DFT results

Within r²SCAN, monoclinic Li2PbMg3O6 (C2/m) is found to have an electron effective mass at 11° from [101] of 0.36 m₀, an electron effective mass along [010] of 0.47 m₀ and an electron effective mass at 12° from [10−1] of 0.48 m₀.
MgCd4Te5 (I-4m2) was studied in r2SCAN+rVV10, where its conduction-band effective mass parallel to the ab plane equals 0.12 m₀ and its effective mass of electrons along the crystallographic c axis equals 0.13 m₀.
KTl3F6 (I4/m) was studied in r²SCAN, where its conduction-band effective mass parallel to the ab plane equals 0.92 m₀ and its effective mass of electrons along the crystallographic c axis equals 1.6 m₀.
monoclinic InBr2Cl (Cm) was studied in r2SCAN+rVV10, where its electron effective mass at 7° from [101] equals 0.39 m₀, its electron effective mass at 7° from [10−1] equals 0.48 m₀ and its electron effective mass along [010] equals 0.51 m₀.
tetragonal Rb2Mg2BiAs (P4mm) was studied in r2SCAN+rVV10, where its conduction-band effective mass parallel to the ab plane equals 0.13 m₀ and its effective mass of electrons along the crystallographic c axis equals 0.15 m₀.
SrCuCr2O8 (P-1) was studied in r²SCAN, where its me* at 2° from b equals 4.7 m₀ and its conduction-band effective mass 7° off the bc-plane normal equals 41 m₀.
Within r²SCAN, Al2O3 (C2/m) is found to have an electron effective mass along [010] of 0.42 m₀, an electron effective mass at 21° from [10−1] of 0.43 m₀ and an electron effective mass at 3° from [101] of 0.46 m₀.
KCu2H3 (Cmcm) was studied in r²SCAN, where its effective mass of electrons along the crystallographic c axis equals 0.25 m₀, its a-axis electron effective mass equals 0.55 m₀ and its electron effective mass along [010] equals 0.68 m₀.